DFT results

low-cristobalite SiO$_2$(101) (single-silanol coverage: 4.9 nm⁻²), band of the O-H stretch of hydrogen-bonded OH bonded to Si (the higher in wavenumber of 2 such; one mode per cell) at the reacting site before the step Ge-O-H* + HfCl4 → Ge-O-HfCl3* + HCl (earlier: GeCl4 binds at O-H and loses Cl as HCl, then H2O replaces the grafted group's Cl with OH, releasing HCl (three times)), 1.6 nm² cell by rev-vdW-DF2 → bond length averaged over the stretching bonds 0.984 Å